Calculated properties

Compound	Symmetry	Theory	Remark	Hole mass (harmonic mean over directions) [m_e]
C18H12F4	P-1	rVV10	doubtful: the cell isn't fully relaxed	0.579